At the LAK level, BiAsFeAlO6 in R3 (remark: doubtful: it includes the strain energy of another functional's geometry) shows a mixing enthalpy with respect to R3 Bi2FeAlO6 and R3 As2FeAlO6 of 26.72 meV per atom.